Simulation summary

[PBE] tetragonal LuAsTe (P4/nmm): mass per unit volume = 8.64 g/cm³, formation energy with respect to competing phases = 26 meV atom⁻¹, atomisation energy per atom = 4.22 eV/atom, N(E_F) = 0.36 per eV per atom
[r2SCAN+U] triclinic Li3Co2O5 (P-1): mass per unit volume = 4.55 g/cm³, formation energy with respect to competing phases = 26 meV atom⁻¹
[PBE] rhombohedral Li14Si5 (R-3m): mass per unit volume = 1.44 g/cm³, formation energy with respect to competing phases = 24 meV atom⁻¹, atomisation energy per atom = 2.63 eV/atom, N(E_F) = 0.32 per eV per atom
[r2SCAN+U] orthorhombic Li2NiGeO4 (Pmn21): mass per unit volume = 4.08 g/cm³, formation energy with respect to competing phases = 39 meV atom⁻¹